Calculated properties

Calculations on BiScSe3 in Fddd with r2SCAN+rVV10 yield a theoretical min. direct gap of 1.27 eV.
Calculations on SnIr2O6 in #51 with r2SCAN+rVV10 yield a volume of 11 Å³/atom.
Calculations on Sc16ZnGa7Al8 in Fm-3m with r²SCAN yield a theoretical density of 4.08 g/cm³, a decomposition energy (negative if stable) of 55 meV atom⁻¹, a cohesive energy of 4.10 eV per atom and a total DOS at the Fermi energy of 0.40 per eV per atom.
Calculations on ZnBe2S3 in #9 with r2SCAN+rVV10 yield a ΔE_f of -1.1 eV per atom.
With r²SCAN, we obtain for the (10-13) facet of MnGe in #191 an E_surf of 1.3 J/m^2.
Calculations on CrRhSbO6 in P42nm with r2SCAN+U yield a net spin moment of 0.2 μB per atom.
Calculations on TiNi5Ge in #2 with r²SCAN yield a theoretical density of 8.62 g/cm³, a decomposition energy (negative if stable) of 57 meV atom⁻¹, a cohesive energy of 4.88 eV per atom and a total DOS at the Fermi energy of 0.61 per eV per atom.
With r2SCAN+U, we obtain for Ni2HfO4 in #65 a ΔE_f of -2.1 eV per atom.
Calculations on Sc3In3(NO3)2F16 in #2 (start: r²SCAN) with derived from DFT (r2SCAN) yield a band gap of the r2SCAN starting point for G0W0 of 4.13 eV.
With r2SCAN+rVV10, we obtain for Ag2PtMoTe6 in #143 a ΔE_f of -0.2 eV per atom.
Calculations on o-P2O5 with derived from diffusion Monte Carlo on cohesion (with LDA's fixed nodes) and from the RPA on formation and cohesion (on r2SCAN's orbitals) yield an amount by which the random phase approximation underestimates the cohesive energy of 0.30 eV per atom.
With r2SCAN+rVV10, we obtain for BiP2O6F in #14 a ΔE_f of -2.3 eV per atom.
With r²SCAN, we obtain for the (11-2) surface of V2BeP in P21/m a work function of 4.6 eV.
With r²SCAN, we obtain for Cu6Sn in P3 a theoretical density of 8.23 g/cm³, a decomposition energy (negative if stable) of 28 meV atom⁻¹, a cohesive energy of 3.78 eV per atom and a total DOS at the Fermi energy of 0.27 per eV per atom.
With PBEsol+DMFT at 600 K with a fixed double counting, paramagnetic, we obtain for FeNi4Sn4 in #194 (double counting: fixed, bands: pbesol, kelvin: 600) a DMFT gap in the paramagnetic phase of 0.0 eV, a DFT+DMFT mass enhancement factor of 1.46, a DMFT electronic specific heat coefficient per formula unit of 14.4 mJ/(mol K²), a maximum single-axis long-lived local moment of the paramagnetic phase from DMFT of 0.53 Bohr magnetons and a maximum root-mean-square z component of the instantaneous local moment in DMFT of 1.85 Bohr magnetons.
With r2SCAN+rVV10, we obtain for Bi2ZnFeTe5 in #13 a volume of 32 Å³/atom.
Calculations on Ba2BiCoO5 in #14 with r2SCAN+U yield a theoretical density of 6.91 g/cm³.
Calculations on NbMoMn3P5 in #187 with r2SCAN+rVV10 yield a ΔE_f of -0.7 eV per atom.
With r2SCAN+U, we obtain for NiBF6 in #2 a theoretical density of 3.11 g/cm³ and a decomposition energy (negative if stable) of 10 meV atom⁻¹.
Calculations on V2AuGe in #1 with r²SCAN yield a volume of 15 Å³/atom.
Calculations on the (110) surface of HfCo2Be in Fm-3m with r²SCAN yield an E_surf of 2.2 J/m^2.
Calculations on Ba2CuInS4 in #115 with r²SCAN yield a theoretical density of 3.97 g/cm³, a decomposition energy (negative if stable) of 103 meV atom⁻¹ and a cohesive energy of 4.22 eV per atom.
Calculations on Co3B in #63 with r²SCAN yield a ΔE_f of -0.1 eV per atom.
Calculations on Cr3As in #223 with r²SCAN yield a ΔE_f of 0.1 eV per atom.
With r²SCAN, we obtain for Ti2Ga2N in P-3m1 a theoretical density of 6.10 g/cm³, a decomposition energy (negative if stable) of 118 meV atom⁻¹, a cohesive energy of 4.93 eV per atom and a total DOS at the Fermi energy of 0.42 per eV per atom.
Calculations on Al(OH)F2 in #141 with G0W0@r2SCAN yield a minimum direct G0W0 band gap (r2SCAN starting point) of 10.51 eV and a difference between the direct and fundamental band gaps (G0W0 from r2SCAN) of 0.11 eV.
Calculations on BiGa2OF7 in #44 with r²SCAN yield a theoretical density of 5.30 g/cm³, a decomposition energy (negative if stable) of 66 meV atom⁻¹ and a cohesive energy of 4.15 eV per atom.
With r²SCAN, we obtain for Zr3Co3Ge2As in #189 a G of 88 GPa and an elastic modulus (E) of 221 GPa.
Calculations on the (010) surface of PdGeO4 in Cmmm with r²SCAN yield an E_surf of 1.4 J/m^2.
Calculations on CoSn2O2F3 in #12 with r2SCAN+U+rVV10 yield a theoretical density of 5.53 g/cm³, a decomposition energy (negative if stable) of 293 meV atom⁻¹ and a total DOS at the Fermi energy of 0.12 per eV per atom.
Calculations on Sc2S5 in #2 with r2SCAN+rVV10 yield a volume of 23 Å³/atom.
Calculations on Sr3O2 in #123 with r²SCAN yield a volume of 26 Å³/atom.